1. Al2AsSb [P3m1]: vdW-DF3-opt1 calculated Eg 0.50 eV
2. (100) CdTe surface [Pnma], film thickness 14.1 Å: HSE calculated Eg 1.42 eV; vs expt.: bulk CdTe (phase not stated): band gap = 1.5 eV (rounded value)
3. Y2CuAl3 [P63/mmc], (10-10) surface, 14.3 Å film: HSE (remark: doubtful: it includes the strain energy of another functional's geometry) surface formation energy 1.32 J m-2
4. PdAu2In [I-4m2], neutral In vacancy, 32-atom cell, from the pure elements: PET-MAD-S 1.6 (machine-learned potential) defect formation enthalpy ΔHf 1.63 eV
5. B19 WIr [Pmma], (001) surface, 4.8 Å film: PET-OMat-S (machine-learned potential) surface formation energy 2.39 J m-2
6. Sc2Te3 [Immm]: HISS calculated min. direct gap 1.696 eV
7. Zn2SeTe [Cm], Bi substituting for Te (site 2 of 3), 1 in 9: r²SCAN+D3(BJ)-ATM (remark: doubtful) ΔE_sub 2.14 eV
8. La8Pt2Se2TeS3 [C2/m]: HSE (remark: doubtful: it includes the strain energy of another functional's geometry) E_f -1.93 eV atom⁻¹
9. CaMg4Ir [Pmma], neutral Ir-on-Mg antisite (site 1 of 3), 24-atom cell, from the pure elements: GGA-PBEsol defect formation enthalpy ΔHf 0.59 eV
10. BaWFeP2 [I-4m2]: PET-OMat-S (machine-learned potential) lowest zone-center optical phonon frequency (negative if imaginary) 76.78 cm⁻¹
11. IrRh2Co4 [C2/m]: MACE-MPA-0 (machine-learned potential) shear modulus (VRH average) 115.9 GPa, aggregate Young's modulus Y (VRH) 298.3 GPa, Poisson's ratio (Hill) 0.287, longitudinal wave speed cL in a polycrystal 5.715 km/s, shear sound speed (polycrystalline) 3.122 km/s, Debye temperature from elastic wave velocities 444.9 K
12. (11-20) BaIrSbO6 surface [P312], film thickness 5.3 Å: GAM ionization energy 5.39 eV